Within rev-vdW-DF2, the reaction Mo(CH3C(O)CC(CH3)O)(acac)2* → Mo(acac)2* + CH3C(O)CC(CH3)O* on Mo(110) (acac: acetylacetonate) (remark: this method puts whole depositions too far uphill) is found to have a reaction energy (each species adsorbed separately) of -1.32 eV.

Within r²SCAN+rVV10//rev-vdW-DF2, the decomposition step of surface-bound cyclic CCCH$_{2}$CHCHCCHCH to cyclic CCCHCHCCHCHCH plus adsorbed H on Rh(111) (remark: not checked against measurements; the slab's lower magnetic state isn't used) is found to have a reaction energy (each species adsorbed separately) of -0.42 eV.

Within r²SCAN+rVV10//rev-vdW-DF2, HN(CH$_{3}$)$_{2}$* → CH$_{3}$NHCH$_{2}$* + H* on Cu(111) (remark: not checked against measurements) is found to have a reaction energy (each species adsorbed separately) of 0.71 eV.

Within RPBE//rev-vdW-DF2, the elementary step OSiO* + * → SiO* + O* on NbSi$_{2}$(10$\bar{1}$2) with Si termination (remark: not checked against measurements; the surface itself rearranges) is found to have a reaction energy (each species adsorbed separately) of -0.21 eV.

the elementary step Mo(NH)Br$_{2}$* → MoNBr$_{2}$* + H* on β-Mo$_{2}$N(001) (Mo/N termination) was studied in rev-vdW-DF2 (remark: this method puts whole depositions too far uphill), where its reaction energy (each species adsorbed separately) equals -0.17 eV.

the reaction Ru(EtCp)2* + H* → Ru(EtCp)* + EtCpH* on Ru(0001) (EtCpH: 1-ethylcyclopentadiene) was studied in RPBE//rev-vdW-DF2 (remark: this method puts whole depositions too far uphill), where its reaction energy (each species adsorbed separately) equals -0.93 eV.

The reaction [C4H9O3P]H* + MoCl5 → [C4H9O3P]MoCl4* + HCl at a full inhibitor layer of butylphosphonic acid (bound by BuPO3H2 + OH* → PC4H10O3* + H2O; 1.4 per nm²), less one molecule per cell, on amorphous WO$_{3}$ with 4.1 OH/nm² (model of the native oxide on W) (1.46 nm² supercell) was studied in optB88-vdW//r²SCAN+rVV10 (remark: not checked against measurements; one patch of a glass that a learned potential made), where its reaction energy (from the separated reactants to the separated products) equals -0.18 eV.

Within ωB97M-V//r²SCAN+rVV10, the reaction NH2* → NH* + H* (decomposition of an adsorbed fragment; the group's H moves to a surface Si atom that is two bonds from its site) at two neighbouring top atoms (Si-NH2 and bare Si) on otherwise H-covered 4H-SiC(0001) (0.98 nm² cell) (remark: not checked against measurements) is found to have a reaction energy of 0.99 eV.

Within rev-vdW-DF2, NO* decomposition to N* and O* over the silicon-terminated (021) facet of C49 TiSi$_{2}$ (indexed with a < c < b) (remark: not checked against measurements; the surface itself rearranges) is found to have a reaction energy (each species adsorbed separately) of -3.32 eV.

the dissociation step *Rh(CH$_{2}$CHCH$_{2}$)$_{3}$ → *Rh(CH$_{2}$CHCH$_{2}$)$_{2}$ + *CH$_{2}$CHCH$_{2}$ on the (110) facet of RhAl terminated by both Al and Rh was studied in optB88-vdW//rev-vdW-DF2 (remark: this method puts whole depositions too far uphill), where its reaction energy (each species adsorbed separately) equals -2.25 eV.

Within rev-vdW-DF2, loss of one H atom from adsorbed CH$_{3}$CHC to the surface, forming CH$_{2}$CHC* and H*, on Al-terminated CuAl$_{2}$(001) (θ phase) (remark: not checked against measurements) is found to have a reaction energy (each species adsorbed separately) of 0.19 eV.

Within RPBE//rev-vdW-DF2, the reaction CH3* → CH2* + H* on Al-terminated RuAl(100) (remark: not checked against measurements) is found to have a reaction energy (each species adsorbed separately) of 0.83 eV.

the reaction SiH2* → SiH* + H* on Si-terminated tetragonal MoSi2(112) was studied in optB88-vdW//rev-vdW-DF2 (remark: not checked against measurements; the surface itself rearranges), where its reaction energy (each species adsorbed separately) equals -0.13 eV.

The reaction RuO4 → RuO3* + O* at a full inhibitor layer of N,N-dimethylaniline (bound by PhNMe2 → C8H10N* + ½ H2; 2.2 per nm²) on bare TiN(100) (1.78 nm² cell) was studied in optB88-vdW//r²SCAN+rVV10 (remark: not checked against measurements; its electronic state is in doubt), where its reaction energy (from the separated reactants to the adsorbed products) equals -5.14 eV.

The reaction HfCl4 → HfCl3* + Cl* at a full inhibitor layer of benzenethiol (bound by PhSH + OH* → C6H5S* + H2O; 4.2 per nm²), less one molecule per cell, on a-HfO$_{2}$ with an OH site density of 6.7 sites/nm² (1.19 nm² supercell) was studied in r²SCAN+rVV10 (remark: not checked against measurements; one patch of a glass that a learned potential made), where its reaction energy (from the separated reactants to the adsorbed products) equals -0.58 eV.

Within r²SCAN+rVV10//rev-vdW-DF2, CHCHO* → CHCO* + H* on W(110) (remark: not checked against measurements) is found to have a reaction energy (each species adsorbed separately) of -0.66 eV.

Within rev-vdW-DF2//r²SCAN+rVV10, the ligand transfer F* + Al(CH3)3 → CH3* + AlF(CH3)2, which hands CH3 to a top Sn atom (originally bonded to 6 F) on (001) surface of SnF$_{4}$ (1.65 nm² surface cell) (remark: not checked against measurements) is found to have a reaction energy (from the separated reactants to the separated products) of -2.07 eV, a reaction energy (from the separated reactants to the adsorbed products, before desorption) of -2.97 eV and a desorption energy of the gaseous product of 0.90 eV.

Within RPBE//rev-vdW-DF2, CH$_{3}$CHC* → CH$_{2}$CHC* + H* on Ir(211) (remark: not checked against measurements) is found to have a reaction energy (each species adsorbed separately) of -0.21 eV.

Within r²SCAN+rVV10, the reaction O-H* + WCl5 → O-WCl4* + HCl at a full inhibitor layer of acetic acid (bound by AcOH + OH* → C2H3O2* + H2O; 3.4 per nm²), less one molecule per cell, on a-SiO$_{2}$ with an OH site density of 4.1 sites/nm² (1.45 nm² supercell) (remark: not checked against measurements; one patch of a glass that a learned potential made; the slab has a lower form) is found to have a reaction energy (from the separated reactants to the separated products) of -0.02 eV.

Within rev-vdW-DF2, CH$_{3}$NH(ads) → CH$_{3}$(ads) + NH(ads) on CoSi$_{2}$(111) with Si termination (remark: not checked against measurements) is found to have a reaction energy (each species adsorbed separately) of 0.42 eV.

The etch step F2(g) → F (on a further Si and a further Si) + F (on the site's own Si), with the surface's Si-Si parted (the first reaction of F2 near the Si-Ge dimer bond of (*Ge)2(*GeH)SiH; Ge in place of three of the site's Si neighbours) on mono-H-terminated Si(100)-(2×1) (one H bonded to each dimer atom) (1.18 nm² surface cell) was studied in rev-vdW-DF2//r²SCAN+rVV10 (remark: not checked against measurements), where its reaction energy (from the separated reactants to the product) equals -5.92 eV.

The reaction HfCp(OMe)3 → Hf(C5H5)(OMe)2* + OMe* (with one of the surface's OH pulled off it and onto the Hf; HfCp(OMe)3 = (cyclopentadienyl)trimethoxohafnium) on hydroxylated monoclinic ZrO$_{2}$($\bar{1}$11) facet bearing 4.5 bridging OH groups per square nanometer (1.33 nm² supercell) was studied in r²SCAN+rVV10 (remark: not checked against measurements; the product is barely a minimum), where its reaction energy (from the separated reactants to the adsorbed products) equals -2.39 eV.

the reaction OSiO* → SiO* + O* on Si-terminated IrSi(011) (axes b < a < c) was studied in rev-vdW-DF2 (remark: not checked against measurements), where its reaction energy (each species adsorbed separately) equals 1.22 eV.

Within ωB97M-V//r²SCAN+rVV10, the reaction O-H* + HfI4 → O-HfI3* + HI on a-Al$_{2}$O$_{3}$ with an OH site density of 7.2 sites/nm² (1.11 nm² supercell) (remark: not checked against measurements; one patch of a glass that a learned potential made; other bonds change too; the slab has a lower form) is found to have a reaction energy (from the separated reactants to the adsorbed products) of -1.77 eV, a reaction energy (from the separated reactants to the separated products) of -1.24 eV and a desorption energy of the gaseous product of 0.53 eV.